DFT results

Ag3 Nb1 [P4/nmm] by r²SCAN+rVV10 -> mean atomic volume 17.3 A^3/atom
In7GaSe4S4 [P3m1] by rev-vdW-DF2 -> hole conductivity effective mass (directional harmonic mean) 0.189 mₑ
MgZn5 [P-62m] by PET-OMat-S (machine-learned potential) -> mean atomic volume 16.0 A^3/atom
CoIn6 [P4/mmm], -2% uniaxial strain along [100] by PET-OMat-S (machine-learned potential) -> mean atomic volume 23.9 A^3/atom
Cd2 Cu4 S5 Se1 [P3m1] by DFT-r2SCAN -> formation energy per atom -0.35 eV atom⁻¹
RbAlP [C2/m], -0.8% uniaxial strain along [010] by DFT-HSE06 -> calculated minimum direct band gap 1.738 eV, hole conductivity effective mass (directional harmonic mean) 0.482 mₑ, strain energy 0.381 meV/atom, σ_uniaxial (tensile > 0) -0.579 GPa
Mn1 O8 Sc2 Te1 [Cmmm], AFM stacking of FM (110) layers by TPSSh -> net magnetic moment μ 0.00 μB/atom
As2 Ga6 N3 P1 [P3m1] by PET-OMAD-S (machine-learned potential) -> mean atomic volume 16.2 A^3/atom
Ca1 P4 [P2_1/c] by DFT-HSE06 -> calculated minimum direct band gap 1.736 eV, hole conductivity effective mass (directional harmonic mean) 0.589 mₑ
InGa4AlAs6 [Pmm2], on the lattice of InGa4AlP6 by DFT-HSE06 -> mean nearest-neighbour (NN) spacing 2.384 angstrom, As-site bond length averaged over the 4 nearest neighbours 2.398 angstrom
Ir2Sn2SeS [Pc], -2.4% biaxial strain in the (010) plane by SevenNet-0 (machine-learned potential) -> strain energy 9.663 meV/atom, half-trace of the in-plane stress tensor (compression negative) -3.321 GPa
Cr3Zn3O8 [R-3m], spins up-up-down by DFT (LDA) (remark: doubtful: the smearing may have much effect on the result) -> energy relative to the ferromagnetically initialized state 15.28 meV per Cr atom
wurtzite magnesium sulphide, B4-type starting model by DFT-HSE06 -> calculated VBM–CBM gap 4.54 eV
carbon ditelluride [Ibam], 6 GPa by rVV10 -> density of states N(E) averaged over approximately EF ± 0.4 eV 0.438 states/eV per atom
PbGe13Si2 [P3m1] by PET-OMAD-S (machine-learned potential) -> C44 28.59 GPa, Poisson's ratio (Voigt–Reuss–Hill average) 0.266, longitudinal wave speed cL in a polycrystal 4.448 km s⁻¹, shear sound speed (polycrystalline) 2.513 km s⁻¹, Debye temperature ΘD from the average sound velocity 291.2 K
Ba3 Se4 Zn1 [R-3c], +1.6% uniaxial deformation along [0001] by evGW@r²SCAN -> strong-absorption edge at α = 10 × 10⁴ cm⁻¹ 3.934 eV, R(589 nm) 15.15 %, index of refraction n for 589 nm light 2.274, k (589 nm) 0.000, index of refraction n for 193 nm light 2.800, k (193 nm) 1.478
oxammite (C2H10N2O5) by r²SCAN+D3(BJ) -> electron effective mass 1.79 mₑ
Hg3 Se3 Te4 Zn4 [R3m], ε_biax = -1% in the (0001) plane by DFT-r2SCAN -> mean atomic volume 28.5 A^3/atom
Co1 Ni4 Pd1 [C2/m] by EAM (force field) (remark: without LO-TO splitting) -> highest optical phonon frequency at Γ 296 cm⁻¹
Au1 C2 K1 N2 [R-3m] by DFT-HSE06 -> formation energy per atom -0.13 eV atom⁻¹
Cr1 F6 Pt1 [P-1], NM calculation by SOGGA (remark: doubtful: it includes the strain energy of another functional's geometry) -> E − E(FM start) 1003 meV per Cr atom
NiIr2Ge2 [P4/mbm], at 5 GPa by DFT-PBEsol -> mean atomic volume 13.9 A^3/atom
Sb2 Se6 Sn3 [P-31m], shear strain of +1.5% between the [11-20] and [0001] directions by DFT-PBEsol -> density of states N(E) averaged over approximately EF ± 0.4 eV 0.185 states/eV per atom, strain energy 0.549 meV/atom, σ_shear 0.432 GPa
Cd7 Ir3 [Im-3m], -1.5% biaxial strain in (111), no Poisson relaxation by OFR2 -> calculated VBM–CBM gap 0.00 eV
B1 Te1 [Fmm2], shear strain of +2.25% between the [010] and [100] directions by r²SCAN+rVV10 -> mean nearest-neighbour (NN) spacing 2.006 angstrom, smallest first-neighbour distance of tellurium 2.302 angstrom, maximum first-shell Te–neighbour separation r_max 2.304 angstrom
Ag7 Cu2 [P-31m], 12 GPa by DFT-r2SCAN -> lattice parameter along the a axis 4.791 angstrom, length of lattice vector c 6.690 angstrom, D_calc 11.02 g/cm³, mean nearest-neighbour (NN) spacing 2.693 angstrom, smallest first-neighbour distance of silver 2.691 angstrom, maximum first-shell Ag–neighbour separation r_max 2.847 angstrom
Pd5 Re1 [Cmmm], ε_biax = +2.4% in the (001) plane by DFT-PBEsol -> density of states N(E) averaged over approximately EF ± 0.2 eV 0.921 states/eV per atom, strain energy 14.52 meV/atom, half-trace of the in-plane stress tensor (compression negative) 6.270 GPa
Cs2 Hg1 Na2 Sb2 [R-3m] by DFT-HSE06 -> mean atomic volume 45.7 A^3/atom
ZrGa2F8 [C2/m], on the lattice of TiGa2F8 by DFT-PBEsol -> hole conductivity effective mass (directional harmonic mean) 1.722 mₑ
Be4 Mg2 Se1 Te5 [Cm], 3 GPa by BEEF-vdW (remark: doubtful) -> hole conductivity effective mass (directional harmonic mean) 0.395 mₑ
CaPb2Te3 [Immm], +1% uniaxial strain along [010], other dimensions held by BLYP -> electron effective mass 0.17 mₑ
Ag1 K5 O2 Se1 [P4/mmm] by DFT-PBEsol (remark: doubtful) -> hole conductivity effective mass (directional harmonic mean) 2.036 mₑ